| crystal | symmetry | functional | average volume per atom [Å^3/atom] |
|---|---|---|---|
| ZrMo3CN3 | P3m1 | r2SCAN meta-GGA | 10.6 |